{"formula": "monoclinic O2Zr", "case": "Ti on the Zr site (TiZr), minimum-energy configuration at every charge state", "xc": "HSE", "remark": "the supercell may bias an open shell's anisotropy; not checked against measurements", "change in formation energy at a hydrostatic volume change of -1.5% (charge -2, Fermi level at the valence band top) [meV]": 59, "change in formation energy at a hydrostatic volume change of +1.5% (charge -2, Fermi level at the valence band top) [meV]": -26, "change in formation energy at -2% biaxial strain in the (001) plane (charge -2, Fermi level at the valence band top) [meV]": 266, "change in formation energy at +2% biaxial strain in the (001) plane (charge -2, Fermi level at the valence band top) [meV]": -196, "change in formation energy at -1% strain under uniaxial stress along [100] (charge -2, Fermi level at the valence band top) [meV]": 90, "change in formation energy at +1% strain under uniaxial stress along [100] (charge -2, Fermi level at the valence band top) [meV]": -87}
{"formula": "InAs (F-43m) at 6.25% Tl occupancy of the In site (1.1×10²¹ Tl atoms per cm³)", "case": "periodic impurity array (q = 0), undoped r2SCAN+rVV10 latt. params., w/o SOC", "xc": "r²SCAN", "remark": "not checked against measurements", "number of free carriers per dopant in the host's bands": 0.00}